Calculated properties

rhombohedral lanthanum aluminate, N_O center, in its lowest form at each charge
functional: DFT (r2SCAN)
remark: rough, as the host's stress is far from linear; not checked against measurements
pressure coefficient of the (0/-1) transition level relative to the valence band maximum: 3 meV/GPa
d(EC − ET)/dp, 0/-1 level: -9 meV/GPa

c-indium oxide, Re_In center, in its lowest form at each charge
functional: hybrid DFT (HSE06)
remark: an unsure charge correction; not checked against measurements
pressure coefficient of the (+3/+2) transition level relative to the valence band maximum: -29 meV/GPa
d(EC − ET)/dp, +3/+2 level: 66 meV/GPa